With r2SCAN, we obtain for UW₂B₆ in R3̄m (remark: the magnetic order is undecided) a largest atomic moment of 0.92 μB, a magnetisation of 0.14 T, a size of the spin polarisation at Fermi level of 16 % and a lead of parallel spins over the best other order of 3 meV per magnetic atom.
Calculations on NaFeVO₄ in Pc with r²SCAN+U yield a largest atomic moment of 3.86 μB, a magnetisation of 0.00 T and a lead of parallel spins over the best other order of -36 meV per magnetic atom.
With r2SCAN, we obtain for TlGdCu₂F₈ in I422 a largest atomic moment of 6.89 μB, a magnetisation of 0.60 T and a lead of parallel spins over the best other order of 0.0 meV per magnetic atom.
Calculations on EuNi₂Ru₂B₄ in P4̄ with PBE yield a largest atomic moment of 6.54 μB, a magnetisation of 0.73 T, a size of the spin polarisation at Fermi level of 45 % and a lead of parallel spins over the best other order of 0.0 meV per magnetic atom.